We ran RPBE//rev-vdW-DF2 on the reaction MoO2(C2H5)F* + H* → MoO2F* + C2H6* on Mo(110) (remark: this method puts whole depositions too far uphill) and found that its ΔE of reaction with adsorbates at infinite separation is -0.16 eV. We ran RPBE//rev-vdW-DF2 on the reaction dmbd* → CH3C(CH)C(CH2)CH3* + H* on Ru(10-11) (dmbd: 2,3-dimethylbutadiene) (remark: not checked against measurements) and found that its ΔE of reaction with adsorbates at infinite separation is -0.24 eV. When the reaction [C4H7O2]* + Hf(NMe2)4 → NMe2* + [C4H7O2]Hf(NMe2)3 (Hf(NMe2)4 = tetrakis(dimethylamido)hafnium) at a full inhibitor layer of butanoic acid (bound by nPrCOOH + OH* → C4H7O2* + H2O; 3.4 per nm²), less one molecule per cell, on a-SiO2 with an OH site density of 4.1 sites/nm² (1.45 nm² supercell) is calculated with optB88-vdW//r2SCAN+rVV10 (remark: not checked against measurements; one patch of a glass that a learned potential made; the by-product is still bonded; the slab has a lower form), the reaction energy to the intermediate prior to byproduct loss, referenced to infinitely separated reactants is -0.58 eV. We ran rev-vdW-DF2//r2SCAN+rVV10 on the reaction [C2H3O2]* + Hf(NMe2)4 → NMe2* + [C2H3O2]Hf(NMe2)3* (Hf(NMe2)4 = tetrakis(dimethylamido)hafnium) at a full inhibitor layer of acetic acid (bound by AcOH → C2H3O2* + H*; 3.2 per nm²), less one molecule per cell, on bare C54 TiSi2(001) surface (1.57 nm² supercell) (remark: not checked against measurements; the slab has a lower form) and found that its ΔE_rxn (separated reactants → adsorbed products) is -1.00 eV. When the reaction MoF6 → MoF5* + F* at a full inhibitor layer of 3-hexyne (bound by hexyne → C6H9* + ½ H2; 2.8 per nm²), less one molecule per cell, on bare TiN(100) slab (1.78 nm² supercell) is calculated with optB88-vdW//r2SCAN+rVV10 (remark: not checked against measurements; its electronic state is in doubt), the ΔE_rxn (separated reactants → adsorbed products) is -5.86 eV. We ran r2SCAN+rVV10 on the reaction [C5H7O2]* + AlMe2(OiPr) → Me* + [C5H7O2]AlMe(OiPr)* (AlMe2(OiPr) = isopropoxodimethylaluminium) at a full inhibitor layer of acetylacetone (enol) (bound by Hacac + OH* → C5H7O2* + H2O; 3.6 per nm²), less one molecule per cell, on amorphous Al2O3 with 7.2 OH per nm² (1.11 nm² cell) (remark: not checked against measurements; one patch of a glass that a learned potential made; the slab has a lower form) and found that its ΔE_rxn (separated reactants → adsorbed products) is -0.92 eV. When the reaction Ta(NMe2)5 → Ta(NMe2)4* + NMe2* (Ta(NMe2)5 = pentakis(dimethylamido)tantalum) at a full inhibitor layer of acetylacetone (enol) (bound by Hacac → C5H7O2* + ½ H2; 2.7 per nm²), less one molecule per cell, on bare W(110) (1.48 nm² cell) is calculated with r2SCAN+rVV10 (remark: not checked against measurements; a product has no bond to the surface, and might desorb), the ΔE_rxn (separated reactants → adsorbed products) is -0.95 eV. We ran rev-vdW-DF2//r2SCAN+rVV10 on the reaction RuO4 → RuO4* (between the inhibitors) at a full inhibitor layer of butylphosphonic acid (bound by BuPO3H2 → PC4H10O3* + ½ H2; 5.4 per nm²), less one molecule per cell, on bare (111) face of copper (1.48 nm² supercell) (remark: not checked against measurements; the inhibitors move aside, over an unknown barrier; the reference layer relaxed to a lower form) and found that its ΔE_rxn (separated reactants → adsorbed products) is -0.89 eV. We ran rev-vdW-DF2 on the reaction Ru(C6H6)(chd)* → Ru(C6H6)* + chd* on Al-terminated RuAl(100) (chd: 1,3-cyclohexadiene) (remark: this method puts whole depositions too far uphill) and found that its ΔE of reaction with adsorbates at infinite separation is -2.74 eV. When the reaction Ru(tmm)(CO)3 → Ru(tmm)(CO)2* + CO (Ru(tmm)(CO)3 = tricarbonyl(trimethylenemethane)ruthenium) at a full inhibitor layer of (dimethylamino)trimethylsilane (bound by SiMe3(NMe2) + H* → SiC3H9* + C2H7N; 2.5 per nm²) on a-HfO2 with an OH site density of 6.7 sites/nm² (1.19 nm² supercell) is calculated with HSE06-D3(BJ)//r2SCAN+rVV10 (remark: not checked against measurements; one patch of a glass that a learned potential made), the ΔE_rxn (separated reactants → adsorbed products) is 1.67 eV. We ran rev-vdW-DF2 on the reaction H2O* + O* → 2 OH* on N-terminated ε-TaN(10-11) (remark: not checked against measurements) and found that its ΔE of reaction with adsorbates at infinite separation is -0.72 eV. When the reaction HfCp(OMe)3 → Hf(OMe)3* + C5H5* (HfCp(OMe)3 = (cyclopentadienyl)trimethoxohafnium) on bare (0001) face of cobalt (0.84 nm² supercell) is calculated with RPBE//r2SCAN+rVV10 (remark: not checked against measurements), the reaction energy with the products still adsorbed and the surface annealed, referenced to the separated reactants is 0.01 eV.